P-4m2 phase of InAlP2 in which carbon substitutes for 12.5% of the indium atoms (1.4×10²¹ dopants per cm³), ordered alloy, periodic neutral dopants, undoped r2SCAN lattice, site symmetry m, no SOC by TASK on r2SCAN geometries (remark: not checked against measurements; another form is close in energy, and other methods may prefer it; the valence band edge is ill-defined) -> calculated first moment of the lowest majority-spin in-gap impurity band above the VBM 0.61 eV, calculated onset of the lowest majority-spin impurity band in the gap relative to E_VBM 0.45 eV, calculated E_top − E_VBM of the lowest majority-spin in-gap impurity band 0.75 eV, filling fraction of the lowest in-gap impurity band in the majority spin channel 100 %, carbon share of the lowest majority-spin impurity-derived band in the band gap 32 %, projection onto C's neighbours of the lowest-lying spin-majority in-gap impurity band 34 %
monoclinic β polymorph of Ga2O3 (C2/m) with Ga-site Mn doping (site fraction 4.17%, dopant density 1.6×10²¹/cm³), ordered array of neutral impurities, 6 nearest-neighbor O, pure host's r2SCAN lattice, local symmetry Cs, spin-orbit coupling neglected by HSE06 on r2SCAN geometries (remark: not checked against measurements; another form is close in energy, and other methods may prefer it) -> calculated first moment of the lowest majority-spin in-gap impurity band above the VBM 1.24 eV, calculated onset of the lowest majority-spin impurity band in the gap relative to E_VBM 1.15 eV, calculated E_top − E_VBM of the lowest majority-spin in-gap impurity band 1.33 eV, filling fraction of the lowest in-gap impurity band in the majority spin channel 100 %, manganese share of the lowest majority-spin impurity-derived band in the band gap 46 %, projection onto Mn's neighbours of the lowest-lying spin-majority in-gap impurity band 43 %